Simulation summary

## ordered In0.25Ga0.75Sb (R3m), 4 GPa
PET-OMat-S (machine-learned potential) results
mean atomic volume: 29.2 A^3/atom

## NbSi3C2Ge2 (P3m1), at 6 GPa
DFT (LDA) results
DOS within ~0.4 eV of E_F: 0.364 states/eV per atom

## BiSbSeTe2 (P21/m)
DFT (LDA) results
ΔE_f: -0.22 eV per atom

## Sn2WTeS8 (Pmm2)
DFT-PBEsol results
remark: doubtful: the cells may differ in a second way, such as a distortion that only some of them made, so their differences needn't come from the stated change
DOS within ~0.4 eV of E_F: 0.299 states/eV per atom